DFT results

Crystal & Space group & Case & Theory & Remark & Result \\
\hline
HfNiSi & Pnma & DFT-r2SCAN optimised structure, b$_{0}$ < a$_{0}$ < c$_{0}$ & r2SCAN with spin–orbit coupling + Boltzmann transport with a constant mean free path & the same calculation in r2SCAN missed its lab check & single-band carrier concentration at 295 K from the absolute value of the mean R$_{H}$ 0.196 ×10²² cm⁻³; Hall mobility per nm of mean free path at 295 K 2.71 cm²/Vs \\
Y$_{2}$MgGe$_{2}$ & P4/mbm & r2SCAN-optimized geometry & PBEsol + Boltzmann transport with a constant mean free path & the same calculation in r2SCAN missed its lab check & single-band carrier concentration at 295 K from the absolute value of the mean R$_{H}$ 1.37 ×10²² cm⁻³; Hall mobility per nm of mean free path at 295 K 1.44 cm²/Vs \\
Pt5P2 & C2/c & r2SCAN structure, axes b < c < a & PBEsol + Boltzmann transport with a constant mean free path & the same calculation in r2SCAN missed its lab check & single-band carrier concentration at 295 K from the absolute value of the mean R$_{H}$ 10.5 ×10²² cm⁻³; Hall mobility per nm of mean free path at 295 K 0.335 cm²/Vs \\
TlTe & I4/mcm & r2SCAN-optimized geometry & r2SCAN + Boltzmann transport with a constant mean free path & this method missed its lab check; without dispersion, so weakly bound layers or chains may lie too far apart; so anisotropic that a polycrystal's value can lie far from the mean & single-band carrier concentration at 295 K from the absolute value of the mean R$_{H}$ 0.273 ×10²² cm⁻³; Hall mobility per nm of mean free path at 295 K 4.17 cm²/Vs \\
Cu$_{2}$GeS$_{3}$ & Imm2 & r²SCAN geometry, a < c < b setting & r2SCAN + Boltzmann transport with a constant mean free path & this method missed its lab check; its Fermi surface is small, so slight doping could change this greatly; it has a gap, or nearly one, in some functional, so may be no metal; so anisotropic that a polycrystal's value can lie far from the mean & single-band carrier concentration at 295 K from the absolute value of the mean R$_{H}$ 0.00952 ×10²² cm⁻³; Hall mobility per nm of mean free path at 295 K 10.1 cm²/Vs \\
SrNb$_{4}$O$_{6}$ & P4/mmm & r2SCAN-optimized geometry & HSE06 + Boltzmann transport with a constant mean free path & the same calculation in r2SCAN missed its lab check; the mean Hall coefficient's sign depends on the scattering that is assumed; so anisotropic that a polycrystal's value can lie far from the mean; numerically unsure, as it hardly conducts in one direction & single-band carrier concentration at 295 K from the absolute value of the mean R$_{H}$ 1.01 ×10²² cm⁻³ \\
La2Rh7 & R-3m & r2SCAN structure & r2SCAN with spin–orbit coupling + Boltzmann transport with a constant mean free path & the same calculation in r2SCAN missed its lab check; so anisotropic that a polycrystal's value can lie far from the mean & single-band carrier concentration at 295 K from the absolute value of the mean R$_{H}$ 5.47 ×10²² cm⁻³; Hall mobility per nm of mean free path at 295 K 0.779 cm²/Vs \\
ZrPtGa & P$\bar{6}$2c & r2SCAN-optimized geometry & LAK + Boltzmann transport with a constant mean free path & the same calculation in r2SCAN missed its lab check; so anisotropic that a polycrystal's value can lie far from the mean & single-band carrier concentration at 295 K from the absolute value of the mean R$_{H}$ 0.569 ×10²² cm⁻³; Hall mobility per nm of mean free path at 295 K 2.78 cm²/Vs \\
LuRu2Si2 & I4/mmm & r2SCAN structure & PBEsol + Boltzmann transport with a constant mean free path & the same calculation in r2SCAN missed its lab check & single-band carrier concentration at 295 K from the absolute value of the mean R$_{H}$ 4.32 ×10²² cm⁻³; Hall mobility per nm of mean free path at 295 K 1.12 cm²/Vs \\
Rb$_{2}$Au$_{3}$ & Immm & r2SCAN-relaxed structure, a < b < c & HSE06 + Boltzmann transport with a constant mean free path & the same calculation in r2SCAN missed its lab check; so anisotropic that a polycrystal's value can lie far from the mean & single-band carrier concentration at 295 K from the absolute value of the mean R$_{H}$ 1.53 ×10²² cm⁻³; Hall mobility per nm of mean free path at 295 K 1.35 cm²/Vs \\
Nb$_{5}$Ga$_{13}$ & Cmmm & DFT-r2SCAN optimised structure, c$_{0}$ < a$_{0}$ < b$_{0}$ & LAK + Boltzmann transport with a constant mean free path & the same calculation in r2SCAN missed its lab check; so anisotropic that a polycrystal's value can lie far from the mean & single-band carrier concentration at 295 K from the absolute value of the mean R$_{H}$ 0.794 ×10²² cm⁻³; Hall mobility per nm of mean free path at 295 K 2.79 cm²/Vs \\
ZrCo$_{3}$B$_{2}$ & P6/mmm & r2SCAN-optimized geometry & PBEsol + Boltzmann transport with a constant mean free path & the same calculation in r2SCAN missed its lab check; the lattice has imaginary phonons at 295 K in one or more functionals; the mean Hall coefficient's sign depends on the scattering that is assumed; so anisotropic that a polycrystal's value can lie far from the mean & single-band carrier concentration at 295 K from the absolute value of the mean R$_{H}$ 11.0 ×10²² cm⁻³; Hall mobility per nm of mean free path at 295 K 0.581 cm²/Vs \\
Ba$_{3}$Ge$_{2}$N$_{2}$ & P2$_{1}$/m & DFT-r2SCAN optimised structure, b$_{0}$ < a$_{0}$ < c$_{0}$ & PBEsol + Boltzmann transport with a constant mean free path & the same calculation in r2SCAN missed its lab check; without dispersion, so weakly bound layers or chains may lie too far apart; so anisotropic that a polycrystal's value can lie far from the mean; numerically unsure, as it hardly conducts in one direction & single-band carrier concentration at 295 K from the absolute value of the mean R$_{H}$ 0.672 ×10²² cm⁻³ \\
Pt$_{2}$CuIn & P4/mmm & r2SCAN-optimized geometry & HSE06 + Boltzmann transport with a constant mean free path & the same calculation in r2SCAN missed its lab check & single-band carrier concentration at 295 K from the absolute value of the mean R$_{H}$ 2.02 ×10²² cm⁻³; Hall mobility per nm of mean free path at 295 K 2.26 cm²/Vs \\
C15 NaAu$_{2}$ & - & r2SCAN-optimized geometry & PBEsol + Boltzmann transport with a constant mean free path & the same calculation in r2SCAN missed its lab check & single-band carrier concentration at 295 K from the absolute value of the mean R$_{H}$ 3.76 ×10²² cm⁻³; Hall mobility per nm of mean free path at 295 K 1.07 cm²/Vs \\
TaFeP & Pnma & DFT-r2SCAN optimised structure, b$_{0}$ < a$_{0}$ < c$_{0}$ & LAK + Boltzmann transport with a constant mean free path & the same calculation in r2SCAN missed its lab check & single-band carrier concentration at 295 K from the absolute value of the mean R$_{H}$ 2.63 ×10²² cm⁻³; Hall mobility per nm of mean free path at 295 K 0.629 cm²/Vs \\
Al$_{5}$W & P6$_{3}$22 & r2SCAN-optimized geometry & LAK + Boltzmann transport with a constant mean free path & the same calculation in r2SCAN missed its lab check & single-band carrier concentration at 295 K from the absolute value of the mean R$_{H}$ 1.63 ×10²² cm⁻³; Hall mobility per nm of mean free path at 295 K 1.58 cm²/Vs \\
B2 LuAu & Pm-3m & r2SCAN structure & r2SCAN + Boltzmann transport with a constant mean free path & this method missed its lab check & single-band carrier concentration at 295 K from the absolute value of the mean R$_{H}$ 8.74 ×10²² cm⁻³; Hall mobility per nm of mean free path at 295 K 0.650 cm²/Vs \\
SrAl$_{2}$Si$_{2}$ & P$\bar{3}$m1 & r2SCAN-optimized geometry & r2SCAN with spin–orbit coupling + Boltzmann transport with a constant mean free path & the same calculation in r2SCAN missed its lab check; the mean Hall coefficient's sign depends on the scattering that is assumed; so anisotropic that a polycrystal's value can lie far from the mean & single-band carrier concentration at 295 K from the absolute value of the mean R$_{H}$ 0.180 ×10²² cm⁻³; Hall mobility per nm of mean free path at 295 K 2.41 cm²/Vs \\
YCu4In & F-43m & r2SCAN structure & r2SCAN + Boltzmann transport with a constant mean free path & this method missed its lab check; its Fermi surface is small, so slight doping could change this greatly; the bands' parts of the mean Hall coefficient nearly cancel, so unequal scattering could change even its sign & single-band carrier concentration at 295 K from the absolute value of the mean R$_{H}$ 12.1 ×10²² cm⁻³; Hall mobility per nm of mean free path at 295 K 0.0202 cm²/Vs \\
antiperovskite Ti$_{3}$InC & Pm$\bar{3}$m & r2SCAN-optimized geometry & r2SCAN with spin–orbit coupling + Boltzmann transport with a constant mean free path & the same calculation in r2SCAN missed its lab check & single-band carrier concentration at 295 K from the absolute value of the mean R$_{H}$ 2.81 ×10²² cm⁻³; Hall mobility per nm of mean free path at 295 K 1.34 cm²/Vs \\
YPt$_{2}$Sn & P6$_{3}$/mmc & r2SCAN-optimized geometry & r2SCAN + Boltzmann transport with a constant mean free path & this method missed its lab check; so anisotropic that a polycrystal's value can lie far from the mean & single-band carrier concentration at 295 K from the absolute value of the mean R$_{H}$ 2.01 ×10²² cm⁻³; Hall mobility per nm of mean free path at 295 K 2.11 cm²/Vs \\
V2IrB2 & Pnnm & r2SCAN structure, axes c < a < b & PBEsol + Boltzmann transport with a constant mean free path & the same calculation in r2SCAN missed its lab check; so anisotropic that a polycrystal's value can lie far from the mean & single-band carrier concentration at 295 K from the absolute value of the mean R$_{H}$ 9.86 ×10²² cm⁻³; Hall mobility per nm of mean free path at 295 K 0.477 cm²/Vs \\
Pt$_{2}$Ga$_{3}$ & P$\bar{3}$m1 & r2SCAN-optimized geometry & r2SCAN with spin–orbit coupling + Boltzmann transport with a constant mean free path & the same calculation in r2SCAN missed its lab check & single-band carrier concentration at 295 K from the absolute value of the mean R$_{H}$ 1.29 ×10²² cm⁻³; Hall mobility per nm of mean free path at 295 K 2.96 cm²/Vs \\
Re$_{7}$B$_{3}$ & P6$_{3}$mc & r2SCAN-optimized geometry & HSE06 + Boltzmann transport with a constant mean free path & the same calculation in r2SCAN missed its lab check & single-band carrier concentration at 295 K from the absolute value of the mean R$_{H}$ 7.15 ×10²² cm⁻³; Hall mobility per nm of mean free path at 295 K 0.538 cm²/Vs \\
Y$_{2}$Al & Pnma & DFT-r2SCAN optimised structure, b$_{0}$ < a$_{0}$ < c$_{0}$ & r2SCAN + Boltzmann transport with a constant mean free path & this method missed its lab check; the bands' parts of the mean Hall coefficient nearly cancel, so unequal scattering could change even its sign & single-band carrier concentration at 295 K from the absolute value of the mean R$_{H}$ 3.22 ×10²² cm⁻³; Hall mobility per nm of mean free path at 295 K 0.775 cm²/Vs \\
LuTl$_{3}$ & Pm$\bar{3}$m & r2SCAN-optimized geometry & r2SCAN with spin–orbit coupling + Boltzmann transport with a constant mean free path & the same calculation in r2SCAN missed its lab check & single-band carrier concentration at 295 K from the absolute value of the mean R$_{H}$ 51.7 ×10²² cm⁻³; Hall mobility per nm of mean free path at 295 K 0.0986 cm²/Vs \\
monoclinic CoSb2 & P21/c & r2SCAN structure, axes b < a < c & r2SCAN + Boltzmann transport with a constant mean free path & this method missed its lab check & single-band carrier concentration at 295 K from the absolute value of the mean R$_{H}$ 0.126 ×10²² cm⁻³; Hall mobility per nm of mean free path at 295 K 3.55 cm²/Vs \\
TaRuSi & Ima2 & DFT-r2SCAN optimised structure, c$_{0}$ < a$_{0}$ < b$_{0}$ & r2SCAN with spin–orbit coupling + Boltzmann transport with a constant mean free path & the same calculation in r2SCAN missed its lab check; so anisotropic that a polycrystal's value can lie far from the mean & single-band carrier concentration at 295 K from the absolute value of the mean R$_{H}$ 1.16 ×10²² cm⁻³; Hall mobility per nm of mean free path at 295 K 2.00 cm²/Vs \\
LaAu$_{2}$ & P6/mmm & r2SCAN-optimized geometry & r2SCAN with spin–orbit coupling + Boltzmann transport with a constant mean free path & the same calculation in r2SCAN missed its lab check; the lattice has imaginary phonons at 295 K in one or more functionals & single-band carrier concentration at 295 K from the absolute value of the mean R$_{H}$ 4.61 ×10²² cm⁻³; Hall mobility per nm of mean free path at 295 K 1.02 cm²/Vs \\
NaTl-type LiZn & Fd-3m & r2SCAN structure & r2SCAN + Boltzmann transport with a constant mean free path & this method missed its lab check & single-band carrier concentration at 295 K from the absolute value of the mean R$_{H}$ 12.3 ×10²² cm⁻³; Hall mobility per nm of mean free path at 295 K 0.600 cm²/Vs \\
Pd3P & Pnma & r2SCAN structure, axes c < a < b & r2SCAN + Boltzmann transport with a constant mean free path & this method missed its lab check; the bands' parts of the mean Hall coefficient nearly cancel, so unequal scattering could change even its sign & single-band carrier concentration at 295 K from the absolute value of the mean R$_{H}$ 9.39 ×10²² cm⁻³; Hall mobility per nm of mean free path at 295 K 0.380 cm²/Vs \\